Computed values

With DFT-PBEsol, we obtain for Sb2SeSI2 (Pmn21, #31) (remark: doubtful: the cell and its end members may not have kept one structure) an energy of mixing from SbSI and SbSeI in the P21/m structure of 1.735 meV/atom.